DFT results

At the transition-state theory on optB88-vdW//r2SCAN+rVV10 level, the reaction O-[C3H9Si]* + MoCl5 → O-MoCl4* + [C3H9Si]Cl at a full inhibitor layer of (dimethylamino)trimethylsilane (bound by SiMe3(NMe2) + H* → SiC3H9* + C2H7N; 2.0 per nm²), less one molecule per cell, on β-Si3N4(0001) with 6.0 OH and 6.0 NH per nm² (1.50 nm² cell, gas at 10 Pa) (remark: not checked against measurements; an unconfirmed saddle; the slab has a lower form; with estimated vibrations) shows a log10 of the net rate per site in s⁻¹, ignoring competing reactions (250 °C) of -17.3, a log10 of the net rate per site in s⁻¹, ignoring competing reactions (400 °C) of -13.0 and a log10 of the net rate per site in s⁻¹, ignoring competing reactions (550 °C) of -10.7. According to detailed balance with unit sticking on rev-vdW-DF2, Ni(PF3)4/NiSi(111) with mixed Ni/Si termination (remark: this method missed its lab check on binding energies) has a log10 of the desorption rate constant in s⁻¹ (200 °C) of 12.6, a log10 of the desorption rate constant in s⁻¹ (300 °C) of 13.4 and a log10 of the desorption rate constant in s⁻¹ (400 °C) of 13.9. According to RPBE//rev-vdW-DF2, an adlayer of atomic F on Al-terminated γ-TiAl(110) (1.37 nm² cell) (remark: not checked against measurements; lies above a mixture of thinner and denser layers in rev-vdW-DF2) has a mean formation energy per adsorbate (4.4 per nm², against F2(g)) of -4.02 eV. At the r2SCAN+rVV10 level, lone zinc adatom on suspended monolayer graphene with a subnanometre pore of one missing C6 ring, its 6 rim atoms replaced by oxygen (adatom at its adsorption site, supercell with 66 sheet atoms) shows a work function (on the atom's side) of 4.20 eV. At the r²SCAN level, oxygen vacancy near the a-Al2O3/a-SiO2 interface (2.1 Å from interface 1 in a-Al2O3, coordinated by 3 Al) (remark: one site in one model; an unsure charge correction; a lower structure may be missing; the same calculation in HSE06 missed its lab check) shows a transition level above valence band of amorphous Al2O3 (+2/0) of 2.96 eV. At the transition-state theory on r2SCAN+rVV10 level, the reaction Al(CH3)3(g) + H* → Al(CH3)2* + CH4(g) (exchange with a surface group; the two bonds swap partners) at a surface Si atom on H-covered (0001) face of 4H-SiC (periodic surface cell, 0.98 nm²) (remark: not checked against measurements) shows a log10 of the rate of crossing the barrier in s⁻¹ (from the gas at 1 Torr, per free site, 1100 °C) of -4.8, a log10 of the rate of crossing the barrier in s⁻¹ (from the gas at 1 Torr, per free site, 1350 °C) of -4.0 and a log10 of the rate of crossing the barrier in s⁻¹ (from the gas at 1 Torr, per free site, 1600 °C) of -3.4. At the HSE06 ΔSCF on r2SCAN geometries level, an O atom (neighbours Ga at 1.88 Å (which has 4 O), In at 2.22 Å (6 O), Zn at 2.28 Å (5 O), In at 2.35 Å (6 O)) in amorphous In-Ga-Zn oxide (In:Ga:Zn = 4:1:1) (defect-free, quenched sample 3) (remark: not checked against measurements; a learned potential made the glass) shows a core-level O 1s binding-energy shift (relative to its element's mean in the defect-free film) of 0.02 eV. According to PBEsol (partly with r2SCAN force constants) + T-matrix and Boltzmann transport, H on P's site in zinc-blende BP (space group F-43m) (neutral, H relaxed off the site, 1e20 defects/cm³) (remark: the same calculation in r2SCAN missed its lab check; from a small supercell, whose images affect the defect strongly) has a lattice thermal conductivity at 300 K (with only the defect's mass change) of 336 W/(m K) and a lattice thermal conductivity at 300 K (with only the defect's force-constant change) of 132 W/(m K). At the r2SCAN ΔSCF on r2SCAN+rVV10 geometries level, a surface Mo atom (bonded to H and 10 Mo, and to 2 C and Ru of the adsorbate; 0.3 Å above the adsorbate-free surface's top heavy atom) beside intact adsorbed RuCpEt(CO)2 on bare Mo(110) surface (adsorbed at an areal density of 0.89/nm²) (remark: its lab check passed, but had no case like this) shows a core-level Mo 3d5/2 binding energy (from the Fermi level, calibrated to one measured line) of 228.13 eV, a core-level Mo 3d5/2 binding-energy shift (relative to the substrate's own line) of 0.24 eV, an initial-state part of the Mo 3d5/2 shift (relative to the substrate's own line) of 0.38 eV and a final-state (screening) part of the Mo 3d5/2 shift (relative to the substrate's own line) of -0.14 eV. According to r2SCAN+rVV10//rev-vdW-DF2, O2 adsorbed on Ir(111) (remark: the same calculation in rev-vdW-DF2 missed its lab check) has an adsorption energy (negative if bound) of -1.55 eV and a formation energy (against H2O(g) and H2(g)) of 3.42 eV. At the RPBE//rev-vdW-DF2 level, an adlayer of TaCp on Si-terminated TaSi2(10-12) (cell cross-section 2.04 nm^2) (remark: not checked against measurements; a forced packing, past saturation) shows a mean formation energy per adsorbate (3.9 per nm², against Ta(s), CH4(g) and H2(g)) of 6.19 eV. According to r2SCAN+rVV10, 2,2,6,6-tetramethyl-3,5-heptanedione (enol) adsorbed on α-cristobalite SiO2(101) with 4.9 single silanols per nm² (associative (non-dissociative) adsorption at 0.61 nm⁻²) has a deformation energy of the surface of 0.24 eV, a deformation energy of the adsorbate of 0.03 eV, an interaction energy of the deformed adsorbate and surface of -1.43 eV and a nonlocal dispersion term of the adsorption energy of -0.53 eV.